Calculated properties

Crystal, Space group, experiment, Theory, Result
(0001)-oriented Ag4Cu3 surface, R-3m, -, the study of adsorption in HSE06+D4 (starting from r2SCAN's structures), HSE06+D4 adsorption energy of oxygen 2.60 eV; adsorption energy E_ads of OH calculated using HSE06 with the D4 dispersion correction 0.72 eV; ΔΔE_ads(O − OH) with the D4-corrected HSE06 hybrid functional 1.88 eV
Bi2GeTe4, R-3m, band gap = 0.19 eV (trigonal), HSE06, calculated band-gap energy 1.0 eV